Simulation summary

| crystal | system | method | remark | result |
|---|---|---|---|---|
| gas-phase bond fission of SiBr2I yielding SiBr2 + I | - | r2SCAN-D4//ωB97X-D3(BJ) | not checked against measurements | bond dissociation energy at 0 K 1.72 eV |
| amorphous InGaZnO4 | Zn atom (bonded to 4 O; to 5 O without the defect; 2.77 Å from the defect) at an O vacancy holding two H (charge +2; as one H on metal and a hydroxyl; the missing O was bonded to 3 In and 1 Ga; nearest metals In at 2.1 Å, In at 2.2 Å, Ga at 2.3 Å, In at 2.4 Å and Ga at 3.4 Å) | r²SCAN | not checked against measurements; a learned potential made the glass; without the cell's charged background, about 0.2 eV higher per unit of positive charge; with the core hole its sign may differ | initial-state Zn 1s binding-energy shift (relative to its element's mean in the defect-free film) 0.27 eV; initial-state Zn 1s binding-energy shift (relative to the same atom without the defect) 0.01 eV |
| (0001) surface of β-Si3N4 with NH2 and NH coverages of 6.0 and 6.0 nm⁻² | C atom (in C3H12HfN3; bonded to 3 H and N) of the adsorbed product of the step N-Hf(NH2)(NEtMe)2* + NH3 → N-Hf(NH2)2(NEtMe)* + HNEtMe (earlier: Hf(NEtMe)4 binds at N-H and loses NEtMe as HNEtMe, then NH3 replaces the grafted group's NEtMe with NH2, releasing HNEtMe), adsorbed at a surface density of 0.67 × 10¹⁴ per cm² | PBEsol ΔSCF on r2SCAN+rVV10 geometries | its lab check passed, but had no case like this; the product may have lower forms | core-level C 1s binding energy (from the vacuum level of the adsorbate-free surface, calibrated to one measured line) 289.45 eV |
| amorphous oxide with a metal composition of In:Ga:Zn = 1:3:2 | Ga atom (bonded to 5 O; 3.39 Å from the defect) (the lower in shift of 2 such) at interstitial H (charge +1; as a hydroxyl; nearest metals Ga at 2.5 Å, Zn at 2.7 Å, In at 2.8 Å, Ga at 3.4 Å and Ga at 3.4 Å) | r²SCAN | not checked against measurements; a learned potential made the glass; without the cell's charged background, about 0.2 eV higher per unit of positive charge; with the core hole its sign may differ | initial-state Ga 1s binding-energy shift (relative to its element's mean in the defect-free film) 0.16 eV; initial-state Ga 1s binding-energy shift (relative to the same atom without the defect) -0.01 eV |
| supported Mo_3 cluster on bare α-MoO3(010) | most favorable adsorption geometry found, cluster unreacted with the surface | GGA-PBEsol | the same calculation in r2SCAN+rVV10 missed its lab check; an atom lies within the surface | binding energy per atom against isolated adatoms (positive if bound) 0.47 eV; energy to detach one atom as an isolated adatom 0.20 eV; energy per atom relative to the bulk metal 0.80 eV; binding energy per atom against free atoms (positive if bound) 6.32 eV |
| a free-standing (0001) film of 6 cation layers cut from wurtzite (P63mc) AlN | 2×2 cell, with 1 × (N³⁻ added on the positive face and N³⁻ taken off on the negative face) per 33 Å² cell | r2SCAN+rVV10 | not checked against measurements | effective coordination number in cation layer 1 (counted from the polarization's positive face) 3.7; effective coordination number in cation layer 2 (counted from the polarization's positive face) 3.9; effective coordination number in cation layer 3 (counted from the polarization's positive face) 4.0; effective coordination number in cation layer 4 (counted from the polarization's positive face) 4.0; effective coordination number in cation layer 5 (counted from the polarization's positive face) 4.0; effective coordination number in cation layer 6 (counted from the polarization's positive face) 3.1 |
| zinc blende Al0.67Sc0.33N with Y on 2.08% of the cation sites | stress-free, one quasi-random Al31Sc16YN48 cell | DFT-LDA | not checked against measurements | lattice constant a 4.513 Å |
| gas-phase dissociative electron attachment e⁻ + Bi(OMe)2 → Bi(OMe) + OCH3⁻ | - | CCSD(T)//ωB97X-D3(BJ) | not checked against measurements | thermochemical threshold energy at 0 K 0.69 eV |
| TaF5 adsorbed on Ru(0001), with a full layer of H in fcc hollows | coverage 0.99 per nm², intact | r2SCAN+rVV10 | - | shortest bond from adsorbate Ta to surface H 2.68 Å; largest change in Ta-F bond length on adsorption 0.030 Å |
| scission of CCN* into C2* and N* on the (011) face of IrSi terminated by Si (axes b < a < c) | - | harmonic transition-state theory on r2SCAN+rVV10//rev-vdW-DF2 | the same calculation in rev-vdW-DF2 missed its lab check on barriers; a much lower path may exist | log10 of the forward rate constant in s⁻¹ (200 °C) -20.3; log10 of the forward rate constant in s⁻¹ (300 °C) -14.5; log10 of the forward rate constant in s⁻¹ (400 °C) -10.4; log10 of the backward rate constant in s⁻¹ (300 °C, per site at unit coverages) -1.6 |
| OsO2⁻ formation by electron attachment to gas-phase OsO3 with loss of a neutral oxygen atom | - | ωB97M-V//ωB97X-D3(BJ) | not checked against measurements | thermochemical threshold energy at 0 K 3.00 eV |
| clean W(110) | reaction HfCp(NMe2)3 → C11H22HfN3* + H* (by C-H scission; HfCp(NMe2)3 = (cyclopentadienyl)tris(dimethylamido)hafnium) at a full inhibitor layer of pyridine (bound by pyridine → C5H4N* + ½ H2; 4.7 per nm²), 10 Pa gas pressure, 1.48 nm² cell | transition-state theory on optB88-vdW//r2SCAN+rVV10 | not checked against measurements; a product has no bond to the surface, and might desorb; with estimated vibrations | log10 of the reverse rate constant in s⁻¹ (250 °C) -2.0 |
| the gas-phase dissociative electron attachment e⁻ + Si(NH2) → Si⁻ + NH2 | - | CCSD(T)//ωB97X-D3(BJ) | not checked against measurements | thermochemical threshold energy at 0 K 2.94 eV |
| stack of α-In2Se3 (fourfold side down), α-In2Se3 (fourfold side down) and α-In2Se3 (fourfold side up) (bottom to top) in AbBcA CbBaC AcBbA stacking | registry given bottom first, anions in caps | r2SCAN+rVV10 | not checked against measurements; rough, as the gap is nearly or fully closed | share of the conduction band minimum on layer 2 from the bottom 8 %; share of the conduction band minimum on layer 3 from the bottom 1 % |
| isolated Mo adatom on single-layer WSe2 | - | r2SCAN+rVV10 | this method missed its lab check on metal adatoms | adsorption energy from the free atom (negative if bound) -0.725 eV |
| the gas-phase dissociative electron attachment e⁻ + SnF2Br → SnF2 + Br⁻ | - | r2SCAN-D4//ωB97X-D3(BJ) | not checked against measurements | thermochemical threshold energy at 0 K -2.01 eV |